DFT results

Hg-1223 (HgBa2Ca2Cu3O8) was studied in GGA-PBE, where its density of states N(E) averaged over approximately E_F ± 0.4 eV equals 0.154 states/eV per atom. Within r2SCAN meta-GGA, Cu substituting for Ir in Zr2Ir (I4/mcm, no. 140) (sublattice concentration 1/8) is found to have a density of states N(E) averaged over approximately E_F ± 0.4 eV of 1.052 states/eV per atom. Within r2SCAN meta-GGA, HfIr3CoRh2As4 (Pm) is found to have a density of states N(E) averaged over approximately E_F ± 0.4 eV of 0.524 states/eV per atom. Within r2SCAN meta-GGA, Ba3TaTi2O9 (P-3m1, no. 164) is found to have a density of states N(E) averaged over approximately E_F ± 0.4 eV of 0.210 states/eV per atom. NbSi3C4 (P3m1, no. 156) was studied in GGA-PBE, where its density of states N(E) averaged over approximately E_F ± 0.4 eV equals 0.312 states/eV per atom. Mn substituting for Ru in RuCuAl4 (P4/nmm, no. 129) (sublattice concentration 1/4) was studied in GGA-PBE, where its density of states N(E) averaged over approximately E_F ± 0.4 eV equals 0.501 states/eV per atom, its near-E_F spin polarization equals -12.05 % and its maximum site-projected spin moment equals 2.402 μ_B. Within BLYP, Hf substituting for V in VF3 (R-3c) (12.5% Hf) (remark: doubtful) is found to have a density of states N(E) averaged over approximately E_F ± 0.4 eV of 0.522 states/eV per atom and a near-E_F spin polarization of 100 %. Within DFT-LDA, a neutral Ti monovacancy in delta-TiN (32-atom host supercell) is found to have a density of states N(E) averaged over approximately E_F ± 0.4 eV of 0.418 states/eV per atom. Within SCAN, the neutral Mg self-interstitial in Mg4AlSb (R-3m, no. 166) (24-atom host supercell) (remark: doubtful) is found to have a density of states N(E) averaged over approximately E_F ± 0.4 eV of 0.244 states/eV per atom. Sb substituting for Mo in CrMoCN (P3m1, no. 156) (sublattice concentration 1/9) was studied in GGA-PBE (remark: doubtful), where its density of states N(E) averaged over approximately E_F ± 0.4 eV equals 0.505 states/eV per atom, its near-E_F spin polarization equals 8.78 %, its net spin magnetization integrated over the cell equals 2.741 μ_B and its maximum site-projected spin moment equals 1.319 μ_B. Within r2SCAN+D3(BJ), N substituting for O in CuO (P42/mmc, no. 131) (dopant: N, 25%) is found to have a density of states N(E) averaged over approximately E_F ± 0.4 eV of 0.441 states/eV per atom. Within GGA-PBE, Bi substituting for Sn (next to 3 Ge and 1 Si) in ordered Si0.5Ge0.25Sn0.25 (P3m1, no. 156) (dopant: Bi, 12.5%) is found to have a density of states N(E) averaged over approximately E_F ± 0.4 eV of 0.143 states/eV per atom. Within GGA-PBE, Al4PAs2Sb (Cmmm, no. 65) is found to have a density of states N(E) averaged over approximately E_F ± 0.4 eV of 0.351 states/eV per atom. The neutral Ge self-interstitial in SnGe10Si (Pm, no. 6) (24-atom host supercell) was studied in PBEsol+D3(BJ), where its density of states N(E) averaged over approximately E_F ± 0.4 eV equals 0.194 states/eV per atom. A neutral Zr monovacancy in TiZrS2Se2 (P-3m1, no. 164) (24-atom host supercell) was studied in r2SCAN+rVV10, where its density of states N(E) averaged over approximately E_F ± 0.4 eV equals 0.439 states/eV per atom. Within GGA-PBE, Ca2Y2CAs2 (P-6m2, no. 187) (remark: doubtful: the average over energy may be far from the value at the Fermi level itself, and can even change the other way) is found to have a density of states N(E) averaged over approximately E_F ± 0.4 eV of 0.179 states/eV per atom.